| compound | space group | system | theory | result |
|---|---|---|---|---|
| ordered Ga₀.₅Al₀.₅Sb | P3m1, No. 156 | ε = +1.5% along [11̄00], all other strain components zero | LDA | lowest optical phonon at the zone centre (negative if imaginary) 40.77 cm⁻¹ |
| HfSnO4 | I41/a | - | PBEsol | density 8.940 g/cm³; mean distance to the nearest neighbour 2.011 Å; lattice constant a 5.059 Å; lattice constant c 10.48 Å; mean distance from the Sn site to its 4 nearest neighbours 1.991 Å |
| InGaSe2 | R3m | - | r2SCAN+D3(BJ) | volume 27 Å³/atom |
| Li₄LaCaGe₄ | C2/m, No. 12 | - | PET-OMAD-S (machine-learned potential) | volume 20 Å³/atom |